First-principles data

r²SCAN run on K8Sr8PbSn7HBr2Cl36F [P1] finished: shear modulus of elasticity = 12 GPa, E = 30 GPa
r²SCAN run on Ta2WC3 [P63mc], (10-11) surface finished: specific surface energy = 3.07 J/m²
r2SCAN+rVV10 run on Ta2O5 [Cmmm] finished: shear modulus of elasticity = 51 GPa, E = 137 GPa [measured: Ta2O5 (phase not stated): shear modulus 58 GPa (effective C44 of textured sputtered film, surface acoustic waves), Young's modulus 119 GPa (film, e-beam deposited on Co-Cr substrate)]
r²SCAN run on ScAl(BO3)2 [R-3], neutral vacancy on the O sublattice finished: net moment change per monovacancy (ΔM_vac) = 0.00 μB
DD-r2SCANH with spin-orbit coupling run on CeTh6ZrO16 [R-3m] finished: theoretical bandgap energy = 3.50 eV
r²SCAN run on NaDyO2 [R-3m] finished: cell volume per atom = 13.7 Å³/atom
r²SCAN run on Co3Ge [Fm-3m] finished: ρ = 9.18 g/cm³, formation energy with respect to competing phases = 34 meV atom⁻¹, cohesive energy (E_coh) = 4.53 eV/atom, electronic DOS g(E_F) = 0.74 per eV per atom
r2SCAN+U run on La2WO6 [P-3] finished: ⟨γ⟩_Wulff = 0.79 J/m², area fraction of the dominant facet family in the Wulff shape = 64 %, flatness of the equilibrium crystal shape = 1.11, elongation ratio of the Wulff shape = 1, Wadell sphericity of the Wulff polyhedron = 0.90, formation energy E_f of 5 nm NPs = -3.185 eV/atom
r²SCAN run on (011) NbCu2Au15In2 surface [C2/m] finished: specific surface energy = 0.92 J/m²
r²SCAN run on Co2Ni5Al [P4/mmm] finished: shear modulus of elasticity = 96 GPa, E = 249 GPa
r²SCAN run on Ga23Ge2As23 [P3m1] finished: shear modulus of elasticity = 46 GPa, E = 114 GPa
GGA-PBEsol run on CuSe [P6_3mc], compare: structure finished: PBEsol band gap = 0.00 eV